Calculations on the Cr–Au complex (Cr_{i}–Au_{Si}) in diamond cubic Si [Fd-3m, #227] (charge 0, spin 3/2, about C3v symmetry, nucleus: Si with 4 Si at 2.32 to 2.42 Å and 1 Cr at 2.51 Å, 2.51 Å from the atom with the most spin, mean of 3 alike) with r2SCAN on HSE06 geometries (remark: may be spin-contaminated; sensitive to the k-mesh; the isotropic part lacks core polarization) yield an isotropic ²⁹Si hyperfine coupling a of 9.35 MHz and an axial ²⁹Si hyperfine coupling b (A∥ = a + 2b) of 1.57 MHz.

With r2SCAN+rVV10, we obtain for a top Hf atom (originally bonded to 6 F; already out on the surface, 6.3 Å from its lattice site) carrying 2 dmae (the surface has 2 F fewer; dmae = 2-dimethylaminoethoxide) on fluorinated (-111) surface of monoclinic HfO2 with 18.3 F atoms per nm² (in a rebuilt form of the surface, 1.31 nm² cell) (remark: includes a rearrangement of the surface; the surface has many rebuilt forms, and lower ones may exist; the surface is metastable, as it has a lower form) a Bader charge of the Hf atom of 2.73 e, a total Bader charge of the ligands of -1.02 e, an outward displacement of the Hf atom of -0.01 Å, a length of the Hf atom's shortest bond to the surface of 2.13 Å and a number of the Hf atom's remaining bonds to the surface of 2.

With PBE0-D3(BJ)/SMD//B3LYP-D4, we obtain for the aqueous cleavage of the Si-N bond of Si(SiH3)3-NHSiH3 (a cluster model of silicon-rich nitride) by acid hydrolysis with H3O⁺ (3 further explicit waters, etchant at 1 mol/L, associative path) (remark: this method missed its lab check; rough, as its top isn't a saddle; ωB97M-V's Si-N barriers are far below those from measured etch rates) a Gibbs energy barrier at 25 °C (largest rise from the reactants or any minimum reached first) of 46.1 kJ/mol and a log10 of the Eyring rate per bond in s⁻¹ (25 °C, 1 mol/L of etchant) of 4.7.

Calculations on AlN in the flat-layer P6_3/mmc-type hexagonal structure (planarity imposed), with Ca on 16.7% and Ti on 16.7% of cation sites (clamped to the wurtzite phase's (0001) plane at -3% biaxial strain, one quasi-random Al32Ca8Ti8N48 cell) with r²SCAN (remark: not checked against measurements) yield a lattice constant a of 3.157 Å and a lattice constant c of 5.560 Å.